Zr5TiC6 in P-1, C-site O (next to 6 Zr), 1 in 18 by PBEsol+DMFT => largest paramagnetic-state d-shell local moment at long times 0.043 μB, max. d-shell μ_inst 1.478 μB
Fe2Ga2S5 in P6_3/mmc, two-dimensional (2D) nanosheet, 2 layers by PBEsol+DMFT (remark: not the ground state) => largest paramagnetic-state d-shell local moment at long times 3.285 μB, max. d-shell μ_inst 3.369 μB
chalcopyrite CdSiAs2 in I-42d, Mn substituting for Si, 25% Mn by PBEsol+DMFT => largest paramagnetic-state d-shell local moment at long times 3.932 μB, max. d-shell μ_inst 4.097 μB
(110) Heusler TiCo2Al surface in Fm-3m, 8.1 Å film by PBEsol+DMFT => largest paramagnetic-state d-shell local moment at long times 0.265 μB, max. d-shell μ_inst 1.607 μB, quasiparticle mass renormalisation 1.405